formula  space group  method  result
La2MnAu3Ge4  P-4m2, No. 115  r2SCAN  mean Bader effective charge QB of La 1.63 e; mean Bader effective charge QB of Mn 0.60 e; mean Bader effective charge QB of Au -1.02 e; mean Bader effective charge QB of Ge -0.20 e
HfTiAg2Ge4  P4mm, No. 99  r2SCAN  mean Bader effective charge QB of Hf 1.55 e; mean Bader effective charge QB of Ti 1.33 e; mean Bader effective charge QB of Ag -0.20 e; mean Bader effective charge QB of Ge -0.62 e
Ca2Sn3  Cmce, No. 64  r2SCAN  mean Bader effective charge QB of Ca 1.37 e; mean Bader effective charge QB of Sn -0.91 e
C34H22N2S6  P-1  r2SCAN+rVV10  mean Bader effective charge QB of C 0.00 e; mean Bader effective charge QB of H 0.05 e; mean Bader effective charge QB of N -1.29 e; mean Bader effective charge QB of S 0.27 e